First-principles data

| compound | system | theory | remark | transition-state destabilisation relative to the clean surface, both energies referenced to the gas (positive = less stable) [eV] |
|---|---|---|---|---|
| SiH3Cl* dissociation into SiH2Cl* and H* on Si-terminated NbSi2(10-12) with 5.2 preadsorbed I atoms per nm² | simulation cell of 1.53 nm² in the surface plane | optB88-vdW//rev-vdW-DF2 | the same calculation in rev-vdW-DF2 missed its lab check on clean surfaces' barriers; the saddle has no imaginary mode on a rigid slab; the layer rearranges into a higher form than its reference, and a lower one may exist; getting through the layer probably has a higher barrier; it binds differently on the clean surface | 0.55 |